DFT results

Task: estimate the rev-vdW-DF2 result for a sheet of MgPbO2 in P4mm (2 layers) (remark: doubtful).
Answer: electron affinity 2.52 eV

Q: What does LAK give for C40 chromium disilicide(0001) surface (t$_{film}$ = 8.4 Å) (remark: doubtful: it includes the strain energy of another functional's geometry)?
A: The surface energy is 1.92 J/m².

Task: estimate the MACE-MPA-0 (machine-learned potential) result for a neutral W vacancy in TiWAlC in P-3m1 (32-atom cell, from the pure elements).
Answer: formation energy 2.01 eV

Task: estimate the PBEsol result for CuAgAl$_2$Se$_4$ in I$\bar{4}$.
Answer: hole mass (harmonic mean over directions) 0.341 m_e, highest zone-centre vibration of the computed cell 361.2 cm⁻¹ and energy of mixing from CuAlSe2 and AgAlSe2 in the I-42d structure 7.818 meV/atom

Q: What does PBE give for a neutral missing Sb atom (v$_{\mathrm{Sb}}$) (site 2 of 2) in GST-124 in R3m (28-atom cell, chemical potentials of the pure elements) (remark: doubtful: it includes the strain energy of another functional's geometry)?
A: The formation energy is 0.69 eV.

Task: estimate the HSE03 result for the (11-20) surface of Pb5S4Te in R-3m (4.3 Å film).
Answer: ionization energy 5.14 eV

Task: estimate the MACE-MPA-0 (machine-learned potential) result for Fe$_7$Co$_5$Pt$_2$ in Cmmm.
Answer: formation energy -0.03 eV per atom

Q: What does SevenNet-0 (machine-learned potential) give for Si-site Al (Al$_{\mathrm{Si}}$) (site 1 of 2) in HfZrSi$_2$O$_8$ in I$\bar{4}$m2 (1 of 6 replaced)?
A: The substitution energy is 2.23 eV.